First-principles data

Compound	Space group	Case	Method	Remark	Result
a free-standing (011) film of 6 cation layers cut from polar orthorhombic (Pca21) HfO2	-	polar axis c, 1×2 cell, with 1 × (O²⁻ added on the positive face and O²⁻ taken off on the negative face) per 74 Å² cell	r²SCAN+rVV10	not checked against measurements	surface stress along the cell's 5.22 Å edge (positive if tensile) -0.51 N/m; surface stress perpendicular to the cell's 5.22 Å edge (positive if tensile) 6.51 N/m; magnitude of the shear surface stress along the cell's 5.22 Å edge 0.27 N/m
amorphous In-Ga-Zn oxide (In:Ga:Zn = 2:1:2)	-	O atom (bonded to 3 In and 1 Zn; 2.83 Å from the defect) at an O vacancy holding two H (charge 0; as two H on metals; the missing O was bonded to 2 In, 1 Ga and 1 Zn; nearest metals Zn at 1.9 Å, In at 2.2 Å, Ga at 2.3 Å, In at 2.6 Å and Zn at 3.1 Å)	r2SCAN meta-GGA	not checked against measurements; a learned potential made the glass; includes a lasting rearrangement of the glass; with the core hole its sign may differ	initial-state O 1s binding-energy shift (relative to its element's mean in the defect-free film) 0.37 eV; initial-state O 1s binding-energy shift (relative to the same atom without the defect) 0.21 eV
clean α-Al$_{2}$O$_{3}$(0001)	-	F atom (bonded to Mo, and to Al of the surface; one of 2 alike) of intact adsorbed MoF6, coverage = 0.73/nm2	r²SCAN on r²SCAN+rVV10 geometries	partly dissociated, with a bond stretched by over 18%; at best metastable, as a reacted form is lower; a bond of the surface opens	Bader charge of F (ground state) -0.78 e; Bader charge of F (with the core hole, counting its charge) -0.02 e; adsorbate's gain of Bader electrons with the core hole (which overstates the charge transfer) 0.20; range of the initial-state F 1s shifts over the like atoms (highest less lowest) 0.08 eV
SrPtSn	Pnma	crystal structure from r2SCAN, cell edges b, a, c in order of increasing length	LAK	-	ballistic conductance per area (across the (111) plane) 0.333 ×10¹⁵ S/m²
bare CoSi$_{2}$(111) slab with a Si-Co-Si top trilayer	-	reaction SiMe3(NMe2) → C5H14NSi* + H* (by C-H scission; SiMe3(NMe2) = (dimethylamino)trimethylsilane), 1.10 nm² supercell, gas pressure 10 Pa	transition-state theory on optB88-vdW//r²SCAN+rVV10	r2SCAN+rVV10 missed its lab check on sticking probabilities	Arrhenius activation energy of the reaction from the adsorbed state (250 °C) 0.53 eV; log10 of the rate constant of the reaction from the adsorbed state in s⁻¹ (250 °C) 9.7; log10 of the reverse rate constant in s⁻¹ (250 °C) 8.6; log10 of the reaction probability per collision (250 °C) -1.2
TiN(001)/amorphous HfO$_{2}$/TiN(001) with an excess of 5.2 O atoms nm⁻²	-	O atom (bonded to 1 Ti at 1.74 Å and 1 Hf at 2.12 Å with an angle of 151°; 1.7 Å from the defect's centre; 1.9 Å into the amorphous HfO2 from the electrode's outer plane) at a Ti vacancy (in the electrode's outer plane) in a stack	r²SCAN ΔSCF	atoms' shifts narrowly missed their lab check; one small model of the interface; the stack has a lower, rebuilt form; atoms move off their sites	core-level O 1s binding-energy shift (relative to the same atom without the defect) -0.07 eV
Mo$_{3}$Si	Pm-3n	O bound to the Mo vacancy, O with 1 Si and 2 Mo neighbors	PBEsol on rescaled r²SCAN geometries	not checked against measurements	binding energy of interstitial O to the vacancy (positive if they attract, without zero-point energy) 2.13 eV; binding energy of interstitial O to the vacancy (positive if they attract, with zero-point energy from r2SCAN) 2.16 eV
gas-phase ion-pair formation e⁻ + BH2(SMe) → BH(SMe)⁺ + H⁻ + e⁻	-	-	ωB97M-V//ωB97X-D3(BJ)	not checked against measurements	thermochemical threshold energy at 0 K 10.71 eV
dissociation of adsorbed AlF$_{2}$ into adsorbed AlF and F on Mo(321)	-	-	rev-vdW-DF2	-	Al-F distance in the transition state (breaking bond) 2.27 Å; magnitude of the transition state's imaginary frequency (rigid slab) 101 cm-1; net Bader charge on the adsorbate in the transition state -0.29 e; zero-point correction to the forward barrier -0.02 eV
gas-phase C2H4⁺ formation via e⁻ + Mo(C2H4)(CO)2 → Mo(CO)2 + C2H4⁺ + 2e⁻	-	-	ωB97M-V//ωB97X-D3(BJ)	not checked against measurements; a ground state's spin is unsure	thermochemical threshold energy at 0 K 12.10 eV
In-Ga-Zn oxide (amorphous, 4:1:1 metal atomic ratio)	-	O atom (bonded to 2 Ga and 1 Zn; 3.31 Å from the defect) at an O vacancy (charge +2; the missing O was bonded to 3 In and 1 Ga; nearest metals Ga at 1.6 Å, In at 2.1 Å, In at 2.5 Å, In at 2.8 Å and In at 3.3 Å)	LAK on r²SCAN geometries	such values missed their lab check; a learned potential made the glass	quadrupole coupling C_Q of ¹⁷O 4.27 MHz
the transition state in the aqueous cleavage of the Si-Si bond of Si(SiH3)(OH)2-SiH3 (a cluster model of silicon) by acid hydrolysis with H3O⁺	-	3 further explicit waters, etchant at 1 mol/L, direct path with no adduct; at this point: Si-O forms, Si-Si breaks and 3 H transfers	ωB97M-V/SMD//B3LYP-D4	-	Si-Si Wiberg bond order (bond to the leaving group) 0.19; intrinsic atomic orbital charge on the central Si 1.46 e; intrinsic atomic orbital charge on the leaving Si -0.26 e; Si-O Wiberg bond order (forming bond) 0.64